DFT results

PET-MAD-S 1.6 (machine-learned potential) gives Zn4Se3O (P-43m) an energy of mixing from ZnSe and ZnO in the F-43m structure of 124.2 meV/atom.
PET-MAD-S 1.6 (machine-learned potential) gives Zn4SeO3 (P-43m) an energy of mixing from ZnSe and ZnO in the F-43m structure of 151.7 meV/atom.